Simulation summary

harmonic transition-state theory on RPBE//rev-vdW-DF2 run on reaction Mo(acac)* + O* → Mo(CH3C(O)CHC(CH2)O)* + OH* on Mo(321), acac: acetylacetonate (remark: the barrier may be too low, as DFT didn't follow the whole path) finished: lg(kf/s⁻¹) at 200 °C, site-normalised, unit coverages = 1.8, lg(kf/s⁻¹) at 300 °C, site-normalised, unit coverages = 3.7, lg(kf/s⁻¹) at 400 °C, site-normalised, unit coverages = 5.0, log10(k_rev/s⁻¹) at 300 °C, per site at unit coverages = 4.4
harmonic transition-state theory on optB88-vdW//rev-vdW-DF2 run on reaction cyclo[CCCHCHCHCH]* → CHCHCHCHCC* on Si-terminated tetragonal WSi2(112) (remark: the same calculation in rev-vdW-DF2 missed its lab check on barriers; the surface itself rearranges) finished: lg(k_fwd/s⁻¹) at 200 °C = -4.3, lg(k_fwd/s⁻¹) at 300 °C = -1.3, lg(k_fwd/s⁻¹) at 400 °C = 0.8, lg(k_rev/s⁻¹) at 300 °C = 3.8
harmonic transition-state theory on RPBE//rev-vdW-DF2 run on SiH2I2(a) → SiH2I(a) + I(a) on the Si-terminated (10-12) face of TaSi2 (remark: it probably has a faster way to split) finished: lg(k_fwd/s⁻¹) at 200 °C = 12.7, lg(k_fwd/s⁻¹) at 300 °C = 12.6, lg(k_fwd/s⁻¹) at 400 °C = 12.5, common logarithm of the reaction probability per molecule striking the surface from the gas at 300 °C = -5.1
harmonic transition-state theory on RPBE//rev-vdW-DF2 run on SiHBr3(a) → SiHBr2(a) + Br(a) on the Si-terminated (10-12) face of NbSi2 (remark: a lower path, on which other bonds change too, may exist; further bonds break past the saddle; the reactant is unbound in this method, so this means little) finished: lg(k_fwd/s⁻¹) at 200 °C = 8.1, lg(k_fwd/s⁻¹) at 300 °C = 8.9, lg(k_fwd/s⁻¹) at 400 °C = 9.4
harmonic transition-state theory on r²SCAN+rVV10//rev-vdW-DF2 run on transfer of one hydrogen atom from adsorbed Mo(NH2)F6 to the Mo/N-terminated β-Mo2N(001) surface to leave adsorbed Mo(NH)F6 (remark: the same calculation in rev-vdW-DF2 missed its lab check on barriers; may include the slab's own magnetism) finished: lg(k_fwd/s⁻¹) at 200 °C = 0.5, lg(k_fwd/s⁻¹) at 300 °C = 2.7, lg(k_fwd/s⁻¹) at 400 °C = 4.2, log10(k_rev/s⁻¹) at 300 °C, per site at unit coverages = 4.5
harmonic transition-state theory on r²SCAN+rVV10//rev-vdW-DF2 run on splitting of cyclo[CCCH2CHCHCHCHCH] into cyclo[CCCHCHCHCHCHCH] and atomic hydrogen on silicon-terminated IrSi(011) (all species adsorbed, axes b < a < c) (remark: the same calculation in rev-vdW-DF2 missed its lab check on barriers; the barrier may be far too high, as the path may not begin at the reactant's lowest pose) finished: lg(k_fwd/s⁻¹) at 200 °C = -0.6, lg(k_fwd/s⁻¹) at 300 °C = 1.9, lg(k_fwd/s⁻¹) at 400 °C = 3.7, log10(k_rev/s⁻¹) at 300 °C, per site at unit coverages = 3.5
harmonic transition-state theory on RPBE//rev-vdW-DF2 run on dissociation of adsorbed NHN into adsorbed N2 and H on Ir(211) finished: lg(k_fwd/s⁻¹) at 200 °C = 4.7, lg(k_fwd/s⁻¹) at 300 °C = 6.2, lg(k_fwd/s⁻¹) at 400 °C = 7.3, log10(k_rev/s⁻¹) at 300 °C, per site at unit coverages = -5.7
harmonic transition-state theory on optB88-vdW//rev-vdW-DF2 run on reaction Ti(N(CH3)2)2Cl2* + H* → Ti(N(CH3)2)2Cl* + HCl* on Si-terminated C54-TiSi2(111) (remark: the same calculation in rev-vdW-DF2 missed its lab check on barriers) finished: lg(kf/s⁻¹) at 200 °C, site-normalised, unit coverages = -6.7, lg(kf/s⁻¹) at 300 °C, site-normalised, unit coverages = -3.1, lg(kf/s⁻¹) at 400 °C, site-normalised, unit coverages = -0.6, log10(k_rev/s⁻¹) at 300 °C, per site at unit coverages = 8.3
harmonic transition-state theory on r²SCAN+rVV10//rev-vdW-DF2 run on SiI3CH3(a) → SiI2CH3(a) + I(a) on the Si-terminated (110) face of Mo3Si (remark: the same calculation in rev-vdW-DF2 missed its lab check on barriers) finished: lg(k_fwd/s⁻¹) at 200 °C = 11.0, lg(k_fwd/s⁻¹) at 300 °C = 11.3, lg(k_fwd/s⁻¹) at 400 °C = 11.5, log10(k_rev/s⁻¹) at 300 °C, per site at unit coverages = 6.0, common logarithm of the reaction probability per molecule striking the surface from the gas at 300 °C = 0.0
harmonic transition-state theory on optB88-vdW//rev-vdW-DF2 run on the reaction Ni(CH3C(O)CHC(CH2)O)(acac)* → Ni(acac)* + CH3C(O)CHC(CH2)O* on Ni(111), acac: acetylacetonate (remark: the same calculation in rev-vdW-DF2 missed its lab check on barriers) finished: lg(k_fwd/s⁻¹) at 200 °C = 3.4, lg(k_fwd/s⁻¹) at 300 °C = 5.2, lg(k_fwd/s⁻¹) at 400 °C = 6.4, log10(k_rev/s⁻¹) at 300 °C, per site at unit coverages = 8.6
harmonic transition-state theory on optB88-vdW//rev-vdW-DF2 run on the reaction Si3H8* + Cl* → SiH3SiH2SiH2* + HCl* on Si-terminated tetragonal MoSi2(112) (remark: the same calculation in rev-vdW-DF2 missed its lab check on barriers) finished: lg(kf/s⁻¹) at 200 °C, site-normalised, unit coverages = -2.9, lg(kf/s⁻¹) at 300 °C, site-normalised, unit coverages = -0.3, lg(kf/s⁻¹) at 400 °C, site-normalised, unit coverages = 1.6, log10(k_rev/s⁻¹) at 300 °C, per site at unit coverages = 5.0
harmonic transition-state theory on r²SCAN+rVV10//rev-vdW-DF2 run on elementary step CH2NC(CH3)NCH2* → CH2NC(CH3)NCH* + H* on the Ni-terminated (100) surface of δ-Ni2Si (axes b < a < c) (remark: the same calculation in rev-vdW-DF2 missed its lab check on barriers) finished: lg(k_fwd/s⁻¹) at 200 °C = 5.7, lg(k_fwd/s⁻¹) at 300 °C = 7.1, lg(k_fwd/s⁻¹) at 400 °C = 8.0, log10(k_rev/s⁻¹) at 300 °C, per site at unit coverages = 9.3
harmonic transition-state theory on optB88-vdW//rev-vdW-DF2 run on the reaction Ta(HBr)NBr4* → TaNBr4* + HBr* on N-terminated ε-TaN(10-11) (remark: the same calculation in rev-vdW-DF2 missed its lab check on barriers; the barrier may be too low, as DFT didn't follow the whole path) finished: lg(k_fwd/s⁻¹) at 200 °C = 12.8, lg(k_fwd/s⁻¹) at 300 °C = 12.8, lg(k_fwd/s⁻¹) at 400 °C = 12.9, log10(k_rev/s⁻¹) at 300 °C, per site at unit coverages = -4.8
harmonic transition-state theory on optB88-vdW//rev-vdW-DF2 run on the reaction acac* + H2O* → Hacac* + OH* on Co(0001), Hacac: acetylacetone (enol), acac: acetylacetonate (remark: the same calculation in rev-vdW-DF2 missed its lab check on barriers) finished: lg(kf/s⁻¹) at 200 °C, site-normalised, unit coverages = 9.8, lg(kf/s⁻¹) at 300 °C, site-normalised, unit coverages = 10.1, lg(kf/s⁻¹) at 400 °C, site-normalised, unit coverages = 10.3, log10(k_rev/s⁻¹) at 300 °C, per site at unit coverages = 11.5
harmonic transition-state theory on r²SCAN+rVV10//rev-vdW-DF2 run on dissociation of adsorbed CH3CCH into adsorbed CH2CCH and H on W(110) (remark: the same calculation in rev-vdW-DF2 missed its lab check on barriers) finished: lg(k_fwd/s⁻¹) at 200 °C = 6.8, lg(k_fwd/s⁻¹) at 300 °C = 7.8, lg(k_fwd/s⁻¹) at 400 °C = 8.6, log10(k_rev/s⁻¹) at 300 °C, per site at unit coverages = 7.3, common logarithm of the reaction probability per molecule striking the surface from the gas at 300 °C = 0.0
harmonic transition-state theory on optB88-vdW//rev-vdW-DF2 run on dissociation of adsorbed CHC into adsorbed C2 and adsorbed H on the Ru/Si-terminated (110) surface of CsCl-type RuSi (remark: the same calculation in rev-vdW-DF2 missed its lab check on barriers; the surface itself rearranges) finished: lg(k_fwd/s⁻¹) at 200 °C = -0.9, lg(k_fwd/s⁻¹) at 300 °C = 1.5, lg(k_fwd/s⁻¹) at 400 °C = 3.2, log10(k_rev/s⁻¹) at 300 °C, per site at unit coverages = 6.9
harmonic transition-state theory on optB88-vdW//rev-vdW-DF2 run on decomposition SiHCl* → SiH* + Cl* over MnP-structured RhSi (011), Si termination, axes b < a < c (remark: the same calculation in rev-vdW-DF2 missed its lab check on barriers) finished: lg(k_fwd/s⁻¹) at 200 °C = 9.3, lg(k_fwd/s⁻¹) at 300 °C = 9.9, lg(k_fwd/s⁻¹) at 400 °C = 10.3, log10(k_rev/s⁻¹) at 300 °C, per site at unit coverages = 9.4
harmonic transition-state theory on RPBE//rev-vdW-DF2 run on *SiClCH3 → *SiCH3 + *Cl on the Ni/Si-terminated NiSi(111) facet finished: lg(k_fwd/s⁻¹) at 200 °C = 7.9, lg(k_fwd/s⁻¹) at 300 °C = 8.8, lg(k_fwd/s⁻¹) at 400 °C = 9.3, log10(k_rev/s⁻¹) at 300 °C, per site at unit coverages = 1.7
harmonic transition-state theory on RPBE//rev-vdW-DF2 run on reaction Rh(Me-amd)* → Rh(CH3NC(CH3)NCH2)* + H* on Al/Rh-terminated RhAl(110), Me-amd: N,N'-dimethylacetamidinate (remark: the barrier may be too low, as DFT didn't follow the whole path) finished: lg(k_fwd/s⁻¹) at 200 °C = 10.9, lg(k_fwd/s⁻¹) at 300 °C = 11.4, lg(k_fwd/s⁻¹) at 400 °C = 11.8, log10(k_rev/s⁻¹) at 300 °C, per site at unit coverages = 8.9
harmonic transition-state theory on RPBE//rev-vdW-DF2 run on dissociation of adsorbed CH3NH into adsorbed CH3N and H on Ru(10-15) finished: lg(k_fwd/s⁻¹) at 200 °C = 3.5, lg(k_fwd/s⁻¹) at 300 °C = 5.2, lg(k_fwd/s⁻¹) at 400 °C = 6.5, log10(k_rev/s⁻¹) at 300 °C, per site at unit coverages = 3.1
harmonic transition-state theory on r²SCAN+rVV10//rev-vdW-DF2 run on Al(N(CH3)2)F2* decomposition to Al(N(CH3)2)F* + F* over the Al/Ir-terminated (110) surface of IrAl (remark: the same calculation in rev-vdW-DF2 missed its lab check on barriers) finished: lg(k_fwd/s⁻¹) at 200 °C = 2.5, lg(k_fwd/s⁻¹) at 300 °C = 4.4, lg(k_fwd/s⁻¹) at 400 °C = 5.7, log10(k_rev/s⁻¹) at 300 °C, per site at unit coverages = 10.9, common logarithm of the reaction probability per molecule striking the surface from the gas at 300 °C = 0.0
harmonic transition-state theory on rev-vdW-DF2 run on AlH2(CH3)* → AlH2* + CH3* reaction on aluminum-terminated γ-TiAl(110) (remark: this method missed its lab check on barriers) finished: lg(k_fwd/s⁻¹) at 200 °C = 2.4, lg(k_fwd/s⁻¹) at 300 °C = 4.1, lg(k_fwd/s⁻¹) at 400 °C = 5.3, log10(k_rev/s⁻¹) at 300 °C, per site at unit coverages = 8.5, common logarithm of the reaction probability per molecule striking the surface from the gas at 300 °C = 0.0
harmonic transition-state theory on RPBE//rev-vdW-DF2 run on reaction Rh(CH3C(O)CHC(CH2)O)(acac)2* → Rh(acac)2* + CH3C(O)CHC(CH2)O* on Rh(111) precovered with 15.9 Si per nm², 1.57 nm² cell, acac: acetylacetonate (remark: the saddle has no imaginary mode on a rigid slab; the saddle is mainly another motion than the bond's breaking) finished: lg(k_fwd/s⁻¹) at 200 °C = 11.8, lg(k_fwd/s⁻¹) at 300 °C = 11.9, lg(k_fwd/s⁻¹) at 400 °C = 12.0, log10(k_rev/s⁻¹) at 300 °C, per site at unit coverages = -5.6
harmonic transition-state theory on r²SCAN+rVV10//rev-vdW-DF2 run on C2H2(a) → CHC(a) + H(a) on the Si-terminated (111) face of CoSi2 (remark: the same calculation in rev-vdW-DF2 missed its lab check on barriers) finished: lg(k_fwd/s⁻¹) at 200 °C = -5.0, lg(k_fwd/s⁻¹) at 300 °C = -1.8, lg(k_fwd/s⁻¹) at 400 °C = 0.5, log10(k_rev/s⁻¹) at 300 °C, per site at unit coverages = 4.3, common logarithm of the reaction probability per molecule striking the surface from the gas at 300 °C = 0.0
harmonic transition-state theory on rev-vdW-DF2 run on N,N'-dimethylacetamidinate (Me-amd) dissociation Al(Me-amd)Cl2* → AlCl2* + Me-amd* on Al/Co-terminated CoAl(110), Me-amd: N,N'-dimethylacetamidinate (remark: this method missed its lab check on barriers) finished: lg(k_fwd/s⁻¹) at 200 °C = 11.1, lg(k_fwd/s⁻¹) at 300 °C = 11.4, lg(k_fwd/s⁻¹) at 400 °C = 11.7, log10(k_rev/s⁻¹) at 300 °C, per site at unit coverages = 11.3, common logarithm of the reaction probability per molecule striking the surface from the gas at 300 °C = 0.0
harmonic transition-state theory on r²SCAN+rVV10//rev-vdW-DF2 run on TiSi(210) surface reaction SiCl2* → SiCl* + Cl* (Si-terminated slab, cell edges b < c < a) (remark: the same calculation in rev-vdW-DF2 missed its lab check on barriers) finished: lg(k_fwd/s⁻¹) at 200 °C = 10.4, lg(k_fwd/s⁻¹) at 300 °C = 10.8, lg(k_fwd/s⁻¹) at 400 °C = 11.1, log10(k_rev/s⁻¹) at 300 °C, per site at unit coverages = 10.8, common logarithm of the reaction probability per molecule striking the surface from the gas at 300 °C = 0.0
harmonic transition-state theory on r²SCAN+rVV10//rev-vdW-DF2 run on reaction CH3CH(CH3)NC(CH3)NC(CH2)CH3* + O* → CH3CH(CH3)NC(CH3)NC(CH2)CH2* + OH* on the Cu(111) surface (remark: the same calculation in rev-vdW-DF2 missed its lab check on barriers) finished: lg(kf/s⁻¹) at 200 °C, site-normalised, unit coverages = 8.8, lg(kf/s⁻¹) at 300 °C, site-normalised, unit coverages = 9.4, lg(kf/s⁻¹) at 400 °C, site-normalised, unit coverages = 9.8, log10(k_rev/s⁻¹) at 300 °C, per site at unit coverages = 5.9
harmonic transition-state theory on optB88-vdW//rev-vdW-DF2 run on decomposition CH3F* → CH3* + F* over Si-terminated PtSi(011), indexed with b < a < c (remark: the same calculation in rev-vdW-DF2 missed its lab check on barriers) finished: lg(k_fwd/s⁻¹) at 200 °C = 8.7, lg(k_fwd/s⁻¹) at 300 °C = 9.2, lg(k_fwd/s⁻¹) at 400 °C = 9.6, log10(k_rev/s⁻¹) at 300 °C, per site at unit coverages = -17.7, common logarithm of the reaction probability per molecule striking the surface from the gas at 300 °C = -2.6
harmonic transition-state theory on optB88-vdW//rev-vdW-DF2 run on HfSi(210) surface reaction SiHN(CH3)2* → SiN(CH3)2* + H* (Si-terminated slab, cell edges b < c < a) (remark: the same calculation in rev-vdW-DF2 missed its lab check on barriers) finished: lg(k_fwd/s⁻¹) at 200 °C = 7.4, lg(k_fwd/s⁻¹) at 300 °C = 8.4, lg(k_fwd/s⁻¹) at 400 °C = 9.1, log10(k_rev/s⁻¹) at 300 °C, per site at unit coverages = 10.4
harmonic transition-state theory on optB88-vdW//rev-vdW-DF2 run on reaction Sc(N(CH3)2)2* → Sc(CH3NCH2)(N(CH3)2)* + H* on Al/Sc-terminated Al3Sc(111) (remark: the same calculation in rev-vdW-DF2 missed its lab check on barriers) finished: lg(k_fwd/s⁻¹) at 200 °C = 5.4, lg(k_fwd/s⁻¹) at 300 °C = 6.7, lg(k_fwd/s⁻¹) at 400 °C = 7.7, log10(k_rev/s⁻¹) at 300 °C, per site at unit coverages = 5.6
harmonic transition-state theory on rev-vdW-DF2 run on dissociation of adsorbed CH2C(O)CHC(CH2)O into adsorbed CH2C(O)CHC(CH)O and H on Pt(111) (remark: this method missed its lab check on barriers) finished: lg(k_fwd/s⁻¹) at 200 °C = 5.7, lg(k_fwd/s⁻¹) at 300 °C = 7.1, lg(k_fwd/s⁻¹) at 400 °C = 8.0, log10(k_rev/s⁻¹) at 300 °C, per site at unit coverages = 6.5
harmonic transition-state theory on r²SCAN+rVV10//rev-vdW-DF2 run on H* + TaBr5* → HBr* + TaBr4* on Al-terminated Al3Ta(110) (remark: the same calculation in rev-vdW-DF2 missed its lab check on barriers; close to its periodic image, so may depend on the cell's size; probably too high; only an estimate, as no saddle converged) finished: lg(kf/s⁻¹) at 200 °C, site-normalised, unit coverages = 8.7, lg(kf/s⁻¹) at 300 °C, site-normalised, unit coverages = 9.7, lg(kf/s⁻¹) at 400 °C, site-normalised, unit coverages = 10.5, log10(k_rev/s⁻¹) at 300 °C, per site at unit coverages = 11.9